Calculated properties

crystal; space group; case; theory; result
HfWTiC; P-6m2; -; SCAN; mean density of states in a window of roughly ±0.2 eV centred on E_F 0.842 states/eV per atom
AlNi; R-3m; -; DFT (r2SCAN); "mean density of states in a window of roughly ±0.2 eV centred on E_F 0.374 states/eV per atom; avg. Fermi velocity v_F 6.714 10⁵ m/s"
RuIr; P4/mmm; in the unit cell of NbIr; DFT (LDA); "mean density of states in a window of roughly ±0.2 eV centred on E_F 1.102 states/eV per atom; avg. Fermi velocity v_F 6.006 10⁵ m/s"
AlCu; P6_3/mmc; -; DFT (r2SCAN); "mean density of states in a window of roughly ±0.2 eV centred on E_F 0.373 states/eV per atom; avg. Fermi velocity v_F 10.69 10⁵ m/s"